Simulation summary

Within r²SCAN+rVV10, a short-circuited SrRuO3/PbTiO3/SrRuO3 (001) capacitor with a tetragonal P4mm film and SrO-terminated electrodes (17 cation planes thick, ending in TiO2, cubic perovskite SrRuO3 strained to fit the film, abrupt single-domain model, with Nb in place of all the outermost cations at its top interface, polarized away from the top interface, reached by spontaneous reversal from the opposite polarity, at the interface that the polarization points away from) (remark: not checked against measurements; the film reconstructed here) is found to have an interfacial Nb–Sr contact density (Nb in the film, Sr in the electrode) of 26.6 per nm², a shortest Nb(film)–Sr(electrode) distance of 3.51 Å and an interatomic distance averaged over Nb(film)···Sr(electrode) contacts of 3.51 Å.

An O atom (bonded to 3 Ga; 2.56 Å from the defect) at an O vacancy (charge 0; the missing O was bonded to 4 Ga; nearest metals Ga at 2.0 Å, Ga at 2.1 Å, Ga at 2.3 Å, Ga at 2.3 Å and Ga at 3.1 Å) in non-crystalline Ga2O3 was studied in r²SCAN (remark: such values missed their lab check; a learned potential made the glass), where its ¹⁷O NMR quadrupolar coupling parameter C_Q equals 5.45 MHz and its EFG asymmetry parameter η equals 0.34.

An O atom (neighbours Zn at 1.95 Å (which has 4 O), Zn at 2.18 Å (5 O), Zn at 2.21 Å (5 O), In at 2.29 Å (6 O)) in amorphous In-Ga-Zn-O (In:Ga:Zn = 5:1:6) (quenched sample no. 5, free of defects, convolved with a 1 eV broadening function, energies calibrated on the observed peak of ZnO) was studied in LAK with a full core hole on r²SCAN geometries (remark: not checked against measurements; a learned potential made the glass), where its O K-edge XANES peak height (absolute cross section, peak 1 of 3) equals 0.97 Mb, its O K-edge absorption cross section at the 2nd of 3 peaks equals 0.78 Mb and its O K-edge NEXAFS cross section at the 3rd of 3 maxima equals 0.32 Mb.

The P_Si–Ti_Hf pair in hafnon (hafnium silicate) (charge -2, spin 1/2, about C1 symmetry, nucleus: Hf with 8 O at 2.10 to 2.30 Å, 3.65 Å from the atom with the most spin) was studied in PBEsol on HSE06 geometries, where its integrated spin magnetization in the atom's Voronoi volume equals 0.006 electrons.

The La_Al–v_O pair in alpha-alumina (net magnetization 0 μB (q = 0), 1 μB (q = -1)) was studied in DD-r²SCAN (remark: such values missed their lab check), where its vertical optical emission energy, conduction band to defect, charge 0 before capture equals 0.72 eV, its vertical optical ionization energy, electron to the conduction band, initial charge state -1 equals 3.44 eV, its vertical emission energy for recombination of a valence band hole with the defect in charge state -1 equals 6.71 eV and its vertical hole photoionization energy of the defect in charge state 0 equals 9.42 eV.

gaseous AuMe(PMe3) (name: methyl(trimethylphosphine)gold) was studied in CCSD(T)//ωB97X-D3(BJ) (remark: not checked against measurements), where its VIE equals 8.29 eV and its IP_ad equals 7.81 eV.

the vapor-phase oxidative addition (OA) step CoH(PF3)3 + SiH2Cl2 → CoH(SiH2Cl)Cl(PF3)3 was studied in transition-state theory with Eckart tunneling on ωB97M-V//ωB97X-D3(BJ) (remark: this method missed its lab check on rates; overstated, as the saddle lies below the reactants; may be far slower at low pressure), where its log₁₀ of the rate coefficient in cm³ molecule⁻¹ s⁻¹ at 100 °C in the high-pressure limit equals -15.5, its log₁₀ of the rate coefficient in cm³ molecule⁻¹ s⁻¹ at 200 °C in the high-pressure limit equals -15.6, its log₁₀ of the rate coefficient in cm³ molecule⁻¹ s⁻¹ at 300 °C in the high-pressure limit equals -15.7 and its log₁₀ of the rate coefficient in cm³ molecule⁻¹ s⁻¹ at 400 °C in the high-pressure limit equals -15.8.

Within RPBE, an O DB with two Hf back bonds near the amorphous HfO2/monolayer MoS2 interface (1.4 Å into the amorphous HfO2 from interface 2, total charge 0, reaction: O-H + H′2 → O-H′ + HH′) (remark: one path at one site in one model; not checked against measurements) is found to have a forward activation energy of 1.22 eV, an activation energy of the reverse reaction of 1.27 eV and a reaction energy, ΔE of -0.05 eV.

Within harmonic transition-state theory on optB88-vdW//rev-vdW-DF2, the dissociation of adsorbed Si2H6 into adsorbed SiH3SiH2 and H on CO-precovered Co/Si-terminated CoSi(100) (3.4 CO/nm²) (cell cross-section 1.17 nm^2) (remark: the same calculation in rev-vdW-DF2 missed its lab check on clean surfaces' barriers; it may split as it lands; no saddle was found on the path) is found to have a decadic logarithm of the forward rate coefficient in s⁻¹ at 200 °C of 12.7, a decadic logarithm of the forward rate coefficient in s⁻¹ at 300 °C of 12.8 and a decadic logarithm of the forward rate coefficient in s⁻¹ at 400 °C of 12.8.

Within harmonic transition-state theory on r²SCAN+rVV10//rev-vdW-DF2, the CH3CH2OH* → CH2CH2OH* + H* step on the (0001) facet of Ru precovered with 1.3 DMBD per nm² (1.59 nm² cell, dmbd: 2,3-dimethylbutadiene) (remark: the same calculation in rev-vdW-DF2 missed its lab check on clean surfaces' barriers) is found to have a decadic logarithm of the forward rate coefficient in s⁻¹ at 200 °C of 6.4, a decadic logarithm of the forward rate coefficient in s⁻¹ at 300 °C of 7.4, a decadic logarithm of the forward rate coefficient in s⁻¹ at 400 °C of 8.1 and a common logarithm of the rate constant of the back reaction in s⁻¹ per site, at 300 °C and unit coverages of 5.9.

Within RPBE//rev-vdW-DF2, the reaction Cu(hfac)2(g) + [AlI3]2(g) + 21/2 H2(g) → CuAl(s) + Al(hfac)I2(g) + CH3CCH(g) + C2H4(g) + 2 H2O(g) + 6 HF(g) + 4 HI(g) (hfac: hexafluoroacetylacetonate) (remark: this method missed its lab check, putting depositions too far uphill) is found to have a ΔEel for the reaction of -2.71 eV, a reaction Gibbs energy at 200 °C with all gaseous species at partial pressures of 1 bar of -4.66 eV, a reaction Gibbs energy at 300 °C with all gaseous species at partial pressures of 1 bar of -5.26 eV and a reaction Gibbs energy at 400 °C with all gaseous species at partial pressures of 1 bar of -5.84 eV.

Within r²SCAN+rVV10, an unsupported w-ZnO(10-10) film (P6_3mc, 6 cation layers) (2×1 cell, bare, 1 In on Zn sites and 1 N on O sites per 34 Å² cell, dopants in the second cation layer) (remark: this method missed its lab check) is found to have an In segregation energy relative to the film center, negative when favorable of -0.115 eV per In.

Within r²SCAN on HSE06 geometries, the S_O–v_O pair in α-quartz silica (space group P3_221, trigonal) (charge -1, spin 1/2, about C1 symmetry, nucleus: S with 2 Si at 2.07 to 2.15 Å, part of the defect, 2.15 Å from the atom with the most spin) (remark: a lower, rearranged state exists; the isotropic part lacks core polarization) is found to have an A_iso(³³S) of -2.94 MHz and an anisotropic ³³S hyperfine parameter b (A∥ = a + 2b) of 0.91 MHz.

Within HSE06 on r²SCAN+rVV10 geometries, antipolar orthorhombic (Pbca) ZrO2 with Zn on 6.25% of the cation sites and Mo on 6.25% of the cation sites (stress-free, one quasi-random Zr28Zn2Mo2O64 cell) (remark: not checked against measurements) is found to have a highest occupied level relative to that of the polar Pca2_1 phase, aligned at the anions of -0.01 eV and a lowest unoccupied level relative to that of the polar Pca21 phase, aligned at the anions of -0.06 eV.

Within r²SCAN+rVV10//rev-vdW-DF2, Al(CH3)2Cl adsorbate on Al/Ni-terminated NiAl(110) with a preadsorbed iPr-amd density of 1.2 nm⁻² (1.64 nm² cell, iPr-amd: N,N'-diisopropylacetamidinate) (remark: the same calculation in rev-vdW-DF2 missed its lab check on clean surfaces) is found to have an Ead (negative = bound) of -1.18 eV.

the gas-phase insertion Si(CH3)4 + SiCl2 → CH3Si(CH3)2SiCl2CH3 was studied in ωB97X-D3(BJ), where its ΔrS(298 K, 1 bar) equals -148.2 J/(mol K) and its ΔZPE of reaction equals 6.5 kJ/mol.

An In atom (bonded to 6 O at 2.14 to 2.38 Å) in amorphous In2O3 (defect-free, quenched sample 7) was studied in LAK on r²SCAN geometries (remark: such values missed their lab check, which had only other elements; a learned potential made the glass), where its indium-115 quadrupolar coupling C_Q equals 136 MHz.

Within r²SCAN on HSE06 geometries, the Ca_Hf–Nb_Hf pair in monoclinic hafnium oxide (space group P2_1/c, monoclinic) (charge -2, spin 1/2, about C1 symmetry, nucleus: Nb with 7 O at 1.95 to 2.27 Å, part of the defect and with the most spin) (remark: transition-metal guests' couplings missed their lab check; much of the isotropic part may be the PAW potential's error; the PAW potential put a test molecule's isotropic part far off; the orbital term is left out, and may be large; in a test radical the isotropic part was over 25% off the all-electron value) is found to have an isotropic part of the ⁹³Nb hyperfine tensor of -276 MHz.

The etch step (*Ge)(*GeH)Ge(OH)2 + H2O(g) + H2O(g) → (*Ge)Ge(OH)3 + *GeH2 + H2O(g) (H2O breaking the Ge-Ge chain bond, with a second H2O as the proton's relay; once the site has reacted with 1 H2O) on Ge(110), with one H on each top Ge atom (1.36 nm² cell) was studied in r²SCAN+rVV10, where its change in outward dipole moment per cell after the reaction step and removal of any gaseous product, relative to the surface before the step equals -0.02 e Å.

barium-doped HfO2 in the polar Pca2_1 phase, Ba on 6.25% of cation sites with compensating V_O on 3.12% of O sites (film orientation (001), +2% biaxial strain, single quasi-random Hf30Ba2O62 supercell, lowest unconstrained path located for switching 32 formula units) was studied in r²SCAN+rVV10, where its volume per cation site at the transition state equals 35.16 Å³ and its theoretical band-gap energy (at the transition state) equals 4.77 eV.

Within r²SCAN, the point defect v_Se in zinc blende ZnSe (net magnetization 0 μB (q = +2), 1 μB (q = +1)) (remark: one charge is never the lowest (negative U); one vibration describes it poorly; such barriers missed their lab check, and real ones can be far lower) is found to have a classical hole capture barrier at charge +1 from the configuration coordinate diagram of 0.06 eV.

Phosphorus trapped by the nitrogen vacancy in cubic zirconium nitride (ZrN) (space group Fm-3m, cubic) (P at a site neighboring 6 Zr) was studied in r²SCAN, where its ħω_min of the three P normal modes (frozen host) equals 58 meV, its energy quantum of the second-highest of the three localised phosphorus vibrations with the host held fixed equals 58 meV and its highest vibrational mode energy ħω of P (host atoms fixed) equals 58 meV.

A B atom (bonded to 3 C, and to 3 Ir of the surface) of intact adsorbed BMe3 on bare (111)-oriented iridium surface (at a coverage of 0.98/nm²) was studied in PBEsol ΔSCF on r²SCAN+rVV10 geometries (remark: its lab check passed, but had no case like this; at best metastable, as a reacted form is lower), where its BE(B 1s) relative to the Fermi edge with single-line experimental calibration equals 189.32 eV.

Within HSE06-D3(BJ)//r²SCAN+rVV10, the etch step (*Ge)2SiCl2 + Cl2(g) → (*Ge)SiCl3 + *GeCl (Cl2 breaking the Si-Ge back bond; once the site has reacted with 1 Cl2) on Si0.5Ge0.5(100)-2×1 with one Cl saturating the dangling bond of each dimer atom (1.22 nm² slab cell, reaction at the Si with starting bonds of 2.03 and 2.09 Å to Cl and 2.37 and 2.43 Å to Ge, of which the 2.43 Å one is cleaved) (remark: not checked against measurements; includes the strain of a crowded layer; one random arrangement of the alloy) is found to have an initial-state adsorption energy Ead (negative for binding) of -0.24 eV, a relative energy of the product (separated reactants = 0) of -2.15 eV and a reaction energy at the most favourable site found (product relative to separated reactants) of -2.49 eV.